Computed values

crystal & space group & system & method & remark & result \\
\hline
Ba2SrMg & P4/mmm & (110) surface, 12.2 Å film & PBEsol & doubtful & density of electronic states g(E) within roughly 0.2 eV on either side of the Fermi level 1.361 states/eV per atom \\
In2PdSr2 & - & (001) surface slab, about 11 Å thick (on the ordered crystal's own axes), with Al for the outermost In & r²SCAN & - & density of electronic states g(E) within roughly 0.2 eV on either side of the Fermi level 0.665 states/eV per atom \\
SnZr4C2Se & #187 & - & HSE06 & - & density of electronic states g(E) within roughly 0.2 eV on either side of the Fermi level 0.311 states/eV per atom \\
MoSi2O6(001) & #15 & 4.9 Å film & vdW-DF-cx & - & density of electronic states g(E) within roughly 0.2 eV on either side of the Fermi level 0.900 states/eV per atom \\
Sc3Sb2S(11-20) & #164 & 7.8 Å film & SCAN+rVV10 & - & density of electronic states g(E) within roughly 0.2 eV on either side of the Fermi level 0.439 states/eV per atom \\
Rh3Pu(111) & #221 & 4.5 Å film & SOGGA & - & density of electronic states g(E) within roughly 0.2 eV on either side of the Fermi level 4.161 states/eV per atom \\
AgFeZr4(110) & #124 & 9.2 Å film & r²SCAN & - & density of electronic states g(E) within roughly 0.2 eV on either side of the Fermi level 1.005 states/eV per atom \\
LaCa4 & #166 & - & r2SCAN+SOC & - & density of electronic states g(E) within roughly 0.2 eV on either side of the Fermi level 1.451 states/eV per atom \\
Co3Rh(311) & #221 & 4.3 Å film & HSE06 & - & density of electronic states g(E) within roughly 0.2 eV on either side of the Fermi level 0.234 states/eV per atom; spin polarisation near the Fermi level -11.98 %; highest spin magnetic moment among all atomic sites 2.313 μ_B \\
HfGe2BiO8(100) & #119 & 10.2 Å film & HSE06 & - & density of electronic states g(E) within roughly 0.2 eV on either side of the Fermi level 0.161 states/eV per atom \\
Y2PdGa & Fm-3m & (110) surface, 5.0 Å film & HSE06 & - & density of electronic states g(E) within roughly 0.2 eV on either side of the Fermi level 0.896 states/eV per atom \\
Pd4Si & P4/nbm & (100) surface, 11.0 Å film & HSE06 & - & density of electronic states g(E) within roughly 0.2 eV on either side of the Fermi level 0.291 states/eV per atom \\
Mn2NbHf & #123 & - & MVS & - & density of electronic states g(E) within roughly 0.2 eV on either side of the Fermi level 1.063 states/eV per atom; average band velocity magnitude at EF 3.773 10⁵ m/s; spin polarisation near the Fermi level -25.75 %; highest spin magnetic moment among all atomic sites 2.137 μ_B \\
HfB & Cmcm & (001) surface, 11.2 Å film & HSE06 & - & density of electronic states g(E) within roughly 0.2 eV on either side of the Fermi level 0.392 states/eV per atom \\
RhIr2Sc4 & #166 & - & HSE06 & - & density of electronic states g(E) within roughly 0.2 eV on either side of the Fermi level 0.525 states/eV per atom \\
YNi4GaAl2 & R-3m & - & HISS & - & density of electronic states g(E) within roughly 0.2 eV on either side of the Fermi level 0.280 states/eV per atom \\